Computed values

binary-encounter-Bethe (BEB) theory on G0W0 levels//ωB97X-D3(BJ) gives gaseous Nb(NMe2)4 (name: tetrakis(dimethylamido)niobium) (remark: not checked against measurements) a Maxwellian EII rate coefficient at kT_e = 2 eV of 2.7e-15 m³/s, a Maxwellian EII rate coefficient at kT_e = 3 eV of 1.4e-14 m³/s, a Maxwellian EII rate coefficient at kT_e = 5 eV of 7.2e-14 m³/s and a Maxwellian EII rate coefficient at kT_e = 10 eV of 3.2e-13 m³/s. binary-encounter-Bethe (BEB) theory on G0W0 levels//ωB97X-D3(BJ) gives gaseous ZrCl3(StBu) (name: (tert-butanethiolato)trichlorozirconium) (remark: not checked against measurements) a Maxwellian EII rate coefficient at kT_e = 2 eV of 6.5e-16 m³/s, a Maxwellian EII rate coefficient at kT_e = 3 eV of 5.8e-15 m³/s, a Maxwellian EII rate coefficient at kT_e = 5 eV of 4e-14 m³/s and a Maxwellian EII rate coefficient at kT_e = 10 eV of 2.1e-13 m³/s.